Computed values

WC gives TiNbCu2 [P4mm] (remark: doubtful: it includes the strain energy of another functional's geometry) a ΔEf of -0.01 eV/atom.
PET-OMat-S (machine-learned potential) predicts that PdBiSb [P-1] has a min. optical phonon freq. at Γ (imag. as negative) of 51.70 cm-1.
HSE06 hybrid DFT gives ordered ZnTe0.25S0.75 [P-43m] a calculated band gap of 2.33 eV.
SevenNet-0 (machine-learned potential) predicts that LaAl2Pb2 [P-3m1] (remark: without LO-TO splitting) has a maximum zone-center phonon frequency (no LO-TO splitting) of 223 cm-1.